At the r²SCAN on HSE06 geometries level, the oxygen–silicon complex (ON–SiB) in h-boron nitride (at the measured lattice, charge +1, spin 1/2, about Cs symmetry, nucleus: B with 3 N at 1.44 to 1.46 Å, 3.13 Å from the atom with the most spin) shows an e²qQ/h for ¹¹B of 3.77 MHz and a Voronoi spin population of the atom of 0.018 electrons.